tetragonal Fe2 O3 Se2 Sm2 (space group I4/mmm, no. 139) / DFT (r2SCAN) / average iron spin moment with its induced spin polarisation included 4 μB
monoclinic Ca2 Nb1 O6 Ti1 (space group P2_1/m, no. 11) / r²SCAN+U shifted to the HSE06 gap / refractive index extrapolated to infinite wavelength 2.36 / ion-clamped dielectric constant 5.57 / refractive index at a wavelength of 589 nm 2.41 / birefringence Δn at long wavelengths 0.300 / birefringence Δn at 589 nm 0.961 / energy at which direct absorption first reaches 1 per micrometre 1.55 eV
cubic Ca6 N1 S1 Sn2 (space group Fm-3m, no. 225) / r²SCAN+rVV10 / g(EF) 0.57 per eV per atom
monoclinic Mg1 O4 Te1 (space group P2_1/c, no. 14) / DFT (r2SCAN) / effective mass of holes at 7° to the c-axis 1.6 m₀ / effective hole mass parallel to b 1.7 m₀ / hole effective mass at 7° from the a* axis 3.0 m₀
matlockite-type SrBrF (space group P4/nmm, no. 129) / DFT (r2SCAN) / energy separation between the two highest valence bands 0.00 eV
monoclinic Ca1 Ga1 Mg3 (space group P2_1/m, no. 11) / DFT (r2SCAN) / interband imaginary permittivity ε″ at 0.5 eV 74 / interband imaginary permittivity ε″ at 0.75 eV 48 / interband imaginary permittivity ε″ at 1 eV 38 / interband imaginary permittivity ε″ at 1.25 eV 27 / interband imaginary permittivity ε″ at 1.5 eV 21 / interband imaginary permittivity ε″ at 2 eV 26
orthorhombic Co1 Fe1 Ti6 (space group Amm2, no. 38) / DFT (r2SCAN) / E_f -0.1 eV per atom
CaCdAsH (space group R-3m) / DFT (r2SCAN) / cadmium 4d occupation number per atom 10 / occupied Cd 4d band center relative to the valence band maximum -8.87 eV / arsenic 4s occupation number per atom 1.8 / occupied As 4s band center relative to the valence band maximum -10.55 eV / arsenic 4p occupation number per atom 4.9 / occupied As 4p band center relative to the valence band maximum -2.08 eV